First-principles data

trigonal Hf2Zr2NbS10 [P3m1], point defect V_Hf× (site 2 of 2), 45-atom cell, from the pure elements by r²SCAN+D3(BJ) (remark: doubtful: the cells may differ in a second way, such as a distortion that only some of them made, so their differences needn't come from the stated change) -> formation energy 7.85 eV
hexagonal Ca3AsP2 [P-62m], point defect As_i×, 36-atom cell, from the pure elements by LDA (remark: doubtful: it includes the strain energy of another functional's geometry) -> formation energy 0.62 eV